Q: What does SevenNet-0 (machine-learned potential) give for V3Cr5 (P4/mmm, no. 123) (+1% biaxial strain in the (110) plane)?
A: The E_strain is 0.322 meV per atom and the average in-plane stress (tensile positive) is 0.430 GPa.

Task: estimate the HSE06@PBE result for Zn3SSeTe (Imm2, no. 44) (-3% uniaxial strain along [010]).
Answer: computed smallest direct gap 1.794 eV

Task: estimate the r2SCAN result for Ni3In2Se2 (R-3m, no. 166) (+2% biaxial strain in the (0001) plane).
Answer: D(E) averaged from about 0.2 eV below to about 0.2 eV above E_F 0.506 states/eV per atom, E_strain 5.378 meV per atom and average in-plane stress (tensile positive) 2.531 GPa

Task: estimate the vdW-DF-cx result for Ta4NbSe10 (Cm, no. 8) (remark: doubtful: it includes the strain energy of another functional's geometry).
Answer: formation energy from the elements -0.8 eV/atom

Task: estimate the HSE06 result for LiCoC4O4 (I-4m2, no. 119).
Answer: computed smallest direct gap 4.790 eV

Q: What does SevenNet-0 (machine-learned potential) give for Ir3Ag2Cu2 (I4mm)?
A: The atomic volume is 15 Å3/atom.

Task: estimate the MS0 result for tungsten silicide (WSi2) (Pnma, no. 62).
Answer: spectral reflectance at 589 nm 44.22 %, n(589 nm) 4.795, extinction coefficient κ (λ = 589 nm) 0.895, n(193 nm) 2.740 and extinction coefficient κ (λ = 193 nm) 3.749
In experiments on WSi2 (C11b, I4/mmm), the refractive index is 1.159 (single crystal, at 193.7 nm, in the basal plane, reflectivity and ellipsometry).

Q: What does r2SCAN give for Nb4Ni3 (P6/mmm, no. 191) (on the lattice of Nb4Au3)?
A: The c33 is 210.8 GPa, the c44 is 52.43 GPa, the Poisson's ratio (Voigt–Reuss–Hill average) is 0.178, the longitudinal acoustic velocity (polycrystalline average) is 4.657 km s⁻¹, the aggregate shear-wave velocity V_S is 2.916 km s⁻¹ and the Debye temperature Θ_D from the average sound velocity is 365.9 K.

Task: estimate the r2SCAN result for Be2Mg3Se2Te3 (R3m, no. 160) (-1% biaxial strain in the (0001) plane).
Answer: hole effective mass m_h* harmonically averaged over directions 0.488 mₑ, E_strain 1.529 meV per atom and average in-plane stress (tensile positive) -0.925 GPa

Task: estimate the MEAM (force field) result for Cr6FeNi5 (Immm) (remark: without LO-TO splitting).
Answer: maximum zone-center phonon frequency (no LO-TO splitting) 321 cm⁻¹

Task: estimate the PBEsol result for MgCr2TaO6 (R3, no. 146).
Answer: total magnetic moment per atom 0.5 μ_B/atom

Task: estimate the AM05 result for AuZnAs (F-43m, no. 216).
Answer: D(E) averaged from about 0.4 eV below to about 0.4 eV above E_F 0.297 states/eV per atom

Q: What does HSE12 give for IrCo5Ag2 (Amm2)?
A: The computed bandgap is 0.0 eV.

Q: What does HSE06+D3(BJ) give for selenious anhydride (SeO2) (Aea2, no. 41)?
A: The computed bandgap is 2.5 eV.

Task: estimate the PET-OMat-S (machine-learned potential) result for ZrCrRh2 (Pmmm, no. 47).
Answer: atomic volume 16 Å3/atom

Q: What does PBEsol give for Pt3Pd2Cu (P-3m1)?
A: The formation energy from the elements is -0.1 eV/atom.